| Crystal | Symmetry | Case | Theory | Result |
|---|---|---|---|---|
| Cu3In2Sn | P6/mmm | - | DFT (r2SCAN) | density 8.05 g/cm³; cohesive energy 3.28 eV/atom; states at Fermi level 0.319 per eV per atom |
| CaBeSi2C3 | P63/mmc | - | DFT (r2SCAN) | calculated band gap 0.55 eV |
| Ca4AuSb2 (100) surface | I-42d | - | DFT (r2SCAN) | surface energy 0.58 J/m2 |
| PbMgO3 | R3c | element: O | DFT (r2SCAN) | energy of a vacancy of O in a face 0.12 eV |
| ZnTa2O6 (001) surface | Pbcn | - | DFT (r2SCAN) | surface energy 1.28 J/m2 |
| hexagonal delafossite CuScO2 | - | - | DFT (r2SCAN) | energy of formation -2.59 eV/atom |
| KNaSi4O9 | P-1 | - | DFT (r2SCAN) | volume 14.8 Å³/atom |
| In7Te10 | R32 | - | HSE06 with spin-orbit coupling where it matters, averaged at 300 K, over all directions | mean hole mass in HSE06 1.85 mₑ |
| MgRhSn2 (001) surface | Pnma | - | DFT (r2SCAN) | work function 3.97 eV |
| TiTa2Ru8Al7 | Cmmm | - | DFT (r2SCAN) | energy of formation -0.82 eV/atom |
| Ni12Ir4Ge10BAs5 (110) surface | P1 | non-spin-polarized | DFT (r2SCAN) | surface energy 1.23 J/m2 |
| RaCa7W7MoO32 | C2 | - | r²SCANh | calculated band gap 5.17 eV |
| TaNbSi | P4/mbm | - | DFT (r2SCAN) | shear modulus 116 GPa; Young's modulus 295 GPa |
| Ba3SnO5 (001) surface | P4/mmm | - | r²SCAN+rVV10 | surface energy 0.68 J/m2 |
| Zn15Hf16RuO48 | P1 | - | hybrid DFT (HSE06) | volume 11.6 Å³/atom |
| Sc4P3 | I4/mmm | (100) surface | DFT (r2SCAN) | surface energy 0.81 J/m2 |